La5Ge3P (P63/mcm, #193); r2SCAN; occupied Ge 4p band centre relative to EF: -1.35 eV; P 3p PDOS per atom integrated over occupied states: 3.6; occupied P 3p band centre relative to EF: -2.43 eV
Ag5TeS6 (C2/m, #12); r2SCAN; occupied S 3p band centre relative to EF: -3.31 eV
Y2Co2SnGeC (Cm, #8); r2SCAN; occupied Sn 5p band centre relative to EF: -3.02 eV; Ge 4s PDOS per atom integrated over occupied states: 1.4; occupied Ge 4s band centre relative to EF: -9.13 eV; Ge 4p PDOS per atom integrated over occupied states: 3.1; occupied Ge 4p band centre relative to EF: -3.17 eV; C 2p PDOS per atom integrated over occupied states: 3.3
Sc6C2PS3 (C2/m); r2SCAN; occupied S 3p band centre relative to EF: -4.69 eV
PtSbSe4 (C2/m, #12); r2SCAN+rVV10; occupied Se 4p band centre relative to EF: -3.64 eV
LaNiPdSbAs (P4/nmm, #129); r2SCAN; occupied As 4s band centre relative to EF: -11.58 eV; As 4p PDOS per atom integrated over occupied states: 3.7; occupied As 4p band centre relative to EF: -3.65 eV
YbRh2SiP (I4mm, #107); r2SCAN; occupied Si 3p band centre relative to EF: -4.39 eV; P 3p PDOS per atom integrated over occupied states: 3.5; occupied P 3p band centre relative to EF: -5.06 eV
CuMgIn2Te4 (I-42m, #121); r2SCAN+rVV10; occupied Te 5s band centre relative to EF: -12.51 eV; Te 5p PDOS per atom integrated over occupied states: 4.6; occupied Te 5p band centre relative to EF: -4.06 eV
CaAg2PuS4 (I-4m2, #119); r2SCAN; occupied S 3p band centre relative to EF: -2.98 eV
Y3BiTe2 (Immm, #71); r2SCAN+rVV10; occupied Te 5s band centre relative to EF: -12.95 eV; Te 5p PDOS per atom integrated over occupied states: 4.5; occupied Te 5p band centre relative to EF: -4.67 eV
Sc3HfC2Se2 (P3m1, #156); r2SCAN; occupied Se 4p band centre relative to EF: -4.22 eV
AgAu2AlTe4 (I-42m); r2SCAN+rVV10; occupied Te 5s band centre relative to EF: -11.57 eV; Te 5p PDOS per atom integrated over occupied states: 4.4; occupied Te 5p band centre relative to EF: -3.00 eV
Eu2Zn2P3 (C2/m, #12); r2SCAN; occupied P 3p band centre relative to EF: -3.55 eV
La2SbS (R-3m); r2SCAN+rVV10; occupied Sb 5p band centre relative to EF: -2.26 eV; S 3p PDOS per atom integrated over occupied states: 4.6; occupied S 3p band centre relative to EF: -4.46 eV
AgGe3Te4 (Imm2, #44); r2SCAN+rVV10; occupied Te 5s band centre relative to EF: -11.38 eV; Te 5p PDOS per atom integrated over occupied states: 4.2; occupied Te 5p band centre relative to EF: -3.01 eV
AgAl4Te7 (Pmn21, #31); r2SCAN+rVV10; occupied Te 5p band centre relative to EF: -2.37 eV
Pu3CSb (Pm-3m, #221); r2SCAN; occupied Sb 5s band centre relative to EF: -9.82 eV; Sb 5p PDOS per atom integrated over occupied states: 3.3; occupied Sb 5p band centre relative to EF: -3.12 eV
Cu5Ge2S7 (Cc, #9); r2SCAN; occupied S 3p band centre relative to EF: -4.14 eV
ZnSnSb2 (P-4m2, #115); r2SCAN+rVV10; occupied Sb 5s band centre relative to EF: -9.52 eV; Sb 5p PDOS per atom integrated over occupied states: 3.8; occupied Sb 5p band centre relative to EF: -2.77 eV
AgBi2SnS5 (Cmc21); r2SCAN+rVV10; occupied Sn 5s band centre relative to EF: -6.82 eV; Sn 5p PDOS per atom integrated over occupied states: 1.9; S 3p PDOS per atom integrated over occupied states: 4.7; occupied S 3p band centre relative to EF: -3.32 eV
Mn5GaSe8 (F-43m, #216); r2SCAN; occupied Se 4p band centre relative to EF: -3.12 eV
Y4InC2S (P-6m2, #187); r2SCAN; occupied C 2p band centre relative to EF: -1.39 eV; S 3p PDOS per atom integrated over occupied states: 4.8; occupied S 3p band centre relative to EF: -3.76 eV
Sn2Se2S (Cmc21, #36); r2SCAN+rVV10; occupied S 3p band centre relative to EF: -3.42 eV
La6RhP2S3 (C2/m, #12); r2SCAN+rVV10; occupied P 3p band centre relative to EF: -2.51 eV; S 3p PDOS per atom integrated over occupied states: 4.6; occupied S 3p band centre relative to EF: -4.32 eV
La6Ge3SeS2 (C2/m, #12); r2SCAN+rVV10; occupied Ge 4p band centre relative to EF: -0.83 eV; Se 4p PDOS per atom integrated over occupied states: 4.6; occupied Se 4p band centre relative to EF: -3.53 eV; S 3p PDOS per atom integrated over occupied states: 4.7; occupied S 3p band centre relative to EF: -3.68 eV
ZrTiTe4 (C2/m, #12); r2SCAN+rVV10; occupied Te 5p band centre relative to EF: -2.75 eV
Hf4InSiC2 (P-6m2, #187); r2SCAN; occupied Si 3p band centre relative to EF: -2.98 eV; C 2p PDOS per atom integrated over occupied states: 3.3; occupied C 2p band centre relative to EF: -3.68 eV
HfZrCSe (P63mc); r2SCAN; occupied Se 4p band centre relative to EF: -4.93 eV
Rb3MgPa3S8 (R-3m); r2SCAN+rVV10; occupied S 3p band centre relative to EF: -3.84 eV
Eu2Cu6P5 (I4/mmm, #139); r2SCAN; occupied P 3p band centre relative to EF: -4.67 eV
NaCuSbTe3 (P21/m, #11); r2SCAN+rVV10; occupied Te 5s band centre relative to EF: -10.90 eV; Te 5p PDOS per atom integrated over occupied states: 4.5; occupied Te 5p band centre relative to EF: -2.36 eV
Pa2H2SeS (P-3m1, #164); r2SCAN; occupied Se 4p band centre relative to EF: -4.40 eV; S 3p PDOS per atom integrated over occupied states: 4.2; occupied S 3p band centre relative to EF: -5.15 eV